At the r2SCAN meta-GGA level, a (110) slab of Al5Mn24 (space group I-43m) shows an Ead of O using r²SCAN of -1.74 eV, an Ead of C using r²SCAN of 1.01 eV and an E_ads(C) − E_ads(O) (r2SCAN) of 2.75 eV.
According to r2SCAN meta-GGA, a (111) slab of L12 Fe3Ge has an Ead of O using r²SCAN of -0.82 eV, an Ead of N using r²SCAN of -0.32 eV and an E_ads(N) − E_ads(O) (r2SCAN) of 0.505 eV.